Simulation summary

According to r²SCAN+rVV10, Ca3SbBO3 [P6_3/mmc] has a net spin moment of 0.00 μB per atom. According to r²SCAN, LaThCo4 [R3m] has a net spin moment of 0.00 μB per atom. At the r²SCAN level, MgPt3O6 [Cmmm] shows a net spin moment of 0.00 μB per atom. According to r²SCAN+U, LTO La2NiO4 has a net spin moment of 0.00 μB per atom. At the r²SCAN level, Sr2NdRuO6 [Pc] (remark: 4f moments left out) shows a net spin moment of 0.00 μB per atom. According to r²SCAN, LiCuO [I4/mmm] has a net spin moment of 0.00 μB per atom. At the r²SCAN level, Rb2KAlO3 [C2/m] shows a net spin moment of 0.00 μB per atom. At the r²SCAN level, HfTa2B2 [P4/mbm] shows a net spin moment of 0.00 μB per atom.